HSE06 on r2SCAN geometries predicts that an O atom (bonded to 2 In and 1 Ga; 3.22 Å from the defect) at interstitial H (charge +1; as a hydroxyl; nearest metals Zn at 2.2 Å, In at 2.5 Å, In at 2.6 Å, Ga at 2.6 Å and In at 2.7 Å) in amorphous InGaZnO4 (remark: such values missed their lab check; a learned potential made the glass) has a ¹⁷O C_Q of 4.70 MHz.